Calculated properties

non-crystalline LaAlO3, reaction La-O + HBr → La-Br + H-O of one molecule with one La-O bond, one typical site: 2.36 Å bond, attacked La with 8 O neighbors, leaving O with 4 La neighbors, angles to the bond 106°, 106° and 112° / PBE0-D3(BJ) on r2SCAN+rVV10 geometries (remark: a learned potential made the glass; the molecule falls apart with no barrier; the attacked bond doesn't fully break) / calculated band gap E_g of the simulation cell (Γ point, product): 5.72 eV
non-crystalline La2O3, reaction La-O + NH3 → La-NH2 + H-O of one molecule with one La-O bond, one typical site: 2.46 Å bond, attacked La with 7 O neighbors, leaving O with 4 La neighbors, angles to the bond 104°, 106° and 135° / PBE0-D3(BJ) on r2SCAN+rVV10 geometries (remark: a learned potential made the glass; the attacked bond doesn't fully break) / calculated zone-centre energy gap of the cell at the reaction's saddle point: 5.73 eV / calculated band gap E_g of the simulation cell (Γ point, product): 5.75 eV
non-crystalline GeSe, reaction Ge-Se + H2 → Ge-H + H-Se of one molecule with one Ge-Se bond, one Ge–Se–Ge linkage of 99° picked for low TS energy, reacting bond 2.53 Å, with 2 Se and 1 Ge on the attacked Ge and 2 Ge on the leaving Se / PBE0-D3(BJ) on r2SCAN+rVV10 geometries (remark: a learned potential made the glass; the highest of 2 saddles; a higher saddle may lie on the way) / calculated zone-centre energy gap of the cell at the reaction's saddle point: 2.04 eV
non-crystalline Hf2Si2O5N2, reaction Si-N + H2 → Si-H + H-N of one molecule with one Si-N bond, at one 1.68 Å bond picked for a low transition state, with the attacked Si bonded to 2 O and 2 N, and the leaving N to 2 Si and 1 Hf at angles of 121° and 128° to the bond / PBE0-D3(BJ) on r2SCAN+rVV10 geometries (remark: a learned potential made the glass) / calculated E_g(Γ) before the molecule arrives: 5.32 eV / calculated zone-center band gap of the supercell with the intact molecule next to the reaction site: 5.39 eV
porous carbon-doped oxide (SiCOH) with a methyl-to-silicon ratio of 2:3 (Si27C18O45H54 supercell), reaction Si-O + H2S → Si-SH + H-O of one molecule with one Si-O bond, scission of one 1.63 Å bond chosen for its low-lying transition state, with 3 O and 1 C around the attacked silicon and 2 Si subtending 144° at the leaving oxygen / PBE0-D3(BJ) on r2SCAN+rVV10 geometries (remark: the glass is a bond-switching model) / calculated E_g(Γ) before the molecule arrives: 7.82 eV / calculated zone-center band gap of the supercell with the intact molecule next to the reaction site: 6.36 eV / calculated zone-centre energy gap of the cell at the reaction's saddle point: 6.08 eV / calculated band gap E_g of the simulation cell (Γ point, product): 7.04 eV
Si28B24N54C8H10 model of amorphous SiBCN with 8 at.% hydrogen, reaction B-C + CH3OH → B-OCH3 + H-C of one molecule with one B-C bond, for cleavage of one typical B–C bond of length 1.6 Å, B center bound to 2 N and 1 C, departing C bound to 4 B, angles at C of 108°, 118° and 119° to the bond / PBE0-D3(BJ) on r2SCAN+rVV10 geometries (remark: the glass is a bond-switching model; this glass's gap and easiest reactions may be those of defects) / calculated E_g(Γ) before the molecule arrives: 3.82 eV / calculated zone-center band gap of the supercell with the intact molecule next to the reaction site: 3.84 eV / calculated zone-centre energy gap of the cell at the reaction's saddle point: 3.79 eV / calculated band gap E_g of the simulation cell (Γ point, product): 3.83 eV
amorphous Zr2Al2O7, reaction Zr-O + HBr → Zr-Br + H-O of one molecule with one Zr-O bond, at one 2.19 Å bond picked as typical, with the attacked Zr bonded to 7 O, and the leaving O to 1 Al and 3 Zr at angles of 101°, 105° and 114° to the bond / r2SCAN+rVV10 (remark: a learned potential made the glass) / calculated E_g(Γ) before the molecule arrives: 4.17 eV / calculated zone-center band gap of the supercell with the intact molecule next to the reaction site: 3.73 eV
non-crystalline Nb2O5, reaction Nb-O + HF → Nb-F + H-O of one molecule with one Nb-O bond, attack on Nb bonded to 5 O, cleaving one typical 1.83 Å bond to O that bridges 2 Nb at 136° / r2SCAN+rVV10 (remark: a learned potential made the glass) / calculated E_g(Γ) before the molecule arrives: 3.30 eV / calculated zone-center band gap of the supercell with the intact molecule next to the reaction site: 3.29 eV
non-crystalline La2Si2O7, reaction Si-O + H2S → Si-SH + H-O of one molecule with one Si-O bond, at one 1.65 Å bond chosen for a low-energy saddle point, where the Si under attack has 4 O neighbours and the leaving O has 1 Si and 2 La, its other bonds lying at 96° and 108° to this one / PBE0-D3(BJ) on r2SCAN+rVV10 geometries (remark: a learned potential made the glass) / calculated E_g(Γ) before the molecule arrives: 6.96 eV
non-crystalline In2O3, reaction In-O + H2S → In-SH + H-O of one molecule with one In-O bond, at a typical 2.14 Å bond making In–O–In angles of 100° and 118°, target In bonded to 6 O, leaving O to 3 In / PBE0-D3(BJ) on r2SCAN+rVV10 geometries (remark: a learned potential made the glass; the molecule falls apart with no barrier; the attacked bond doesn't fully break) / calculated band gap E_g of the simulation cell (Γ point, product): 2.38 eV
boron-doped amorphous silica (4 B per 15 Si, Si30B8O72 supercell), reaction B-O + HCl → B-Cl + H-O of one molecule with one B-O bond, for one 1.36 Å B–O bond chosen for a low-energy transition state, attacked B bonded to 3 O, leaving O bonded to 1 B and 1 Si with a bond angle of 138° / PBE0-D3(BJ) on r2SCAN+rVV10 geometries (remark: the glass is a bond-switching model; the attacked bond doesn't fully break) / calculated zone-centre energy gap of the cell at the reaction's saddle point: 7.09 eV / calculated band gap E_g of the simulation cell (Γ point, product): 7.14 eV
amorphous Zn2SiO4, reaction Zn-O + HF → Zn-F + H-O of one molecule with one Zn-O bond, at one 2.05 Å bond picked as typical, with the attacked Zn bonded to 4 O, and the leaving O to 1 Si and 2 Zn at angles of 104° and 116° to the bond / r2SCAN+rVV10 (remark: a learned potential made the glass) / calculated E_g(Γ) before the molecule arrives: 2.72 eV / calculated zone-center band gap of the supercell with the intact molecule next to the reaction site: 2.71 eV / calculated zone-centre energy gap of the cell at the reaction's saddle point: 2.71 eV / calculated band gap E_g of the simulation cell (Γ point, product): 2.69 eV
amorphous InGaZnO4, reaction Ga-O + CH3OH → Ga-OCH3 + H-O of one molecule with one Ga-O bond, at one 1.85 Å bond picked as typical, with the attacked Ga bonded to 4 O, and the leaving O to 1 Ga, 1 Zn and 1 In at angles of 112° and 119° to the bond / PBE0-D3(BJ) on r2SCAN+rVV10 geometries (remark: a learned potential made the glass; the molecule falls apart with no barrier; the attacked bond doesn't fully break) / calculated band gap E_g of the simulation cell (Γ point, product): 3.42 eV
hydrogenated a-SiCN containing 21 atom % H (Si46N32C26H28 supercell), reaction Si-H + H2 → Si-H + H2 of one molecule with one Si-H bond, attack at Si bearing 1 H and 3 N, leaving H attached to 1 Si, one 1.46 Å bond chosen as representative / PBE0-D3(BJ) on r2SCAN+rVV10 geometries (remark: the glass is a bond-switching model; this glass's gap and easiest reactions may be those of defects) / calculated E_g(Γ) before the molecule arrives: 4.64 eV / calculated zone-center band gap of the supercell with the intact molecule next to the reaction site: 4.63 eV / calculated zone-centre energy gap of the cell at the reaction's saddle point: 4.62 eV / calculated band gap E_g of the simulation cell (Γ point, product): 4.64 eV